DFT results

| Crystal | Space group | System | Functional | Remark | ¹³⁹La isotropic hyperfine coupling constant [MHz] | Axial component T of the ¹³⁹La A-tensor (A∥ = a_iso + 2T) [MHz] |
|---|---|---|---|---|---|---|
| hexagonal La2O3 | P-3m1 | N on O's site next to interstitial H, charge -1, spin 1/2, on the O site with 6 La at a mean 2.73 Å, about C3v symmetry, nucleus: La with 6 O at 2.36 to 2.78 Å, 1 H at 2.38 Å and 1 N at 2.83 Å, 2.38 Å from the atom with the most spin, mean of 3 alike | PBEsol on HSE06 geometries | hardly checked against measurements for such a metal; this charge is never the stable one; the orbital term is left out, and may be large; the isotropic part lacks core polarization | -6.63 | 5.13 |